Q: What does r2SCAN meta-GGA give for missing O atom with 2 H atoms added, near the boundary of amorphous Al2O3 on amorphous SiO2 (1.2 Å deep in a-Al2O3, measured from interface 1) (remark: one site in one model; the passivant doesn't stay bonded at the defect; includes a wider rearrangement of the stack; an unsure charge correction; the same calculation in HSE06 missed its lab check)?
A: The transition level above valence band of amorphous Al2O3 (+4/+2) is 1.60 eV.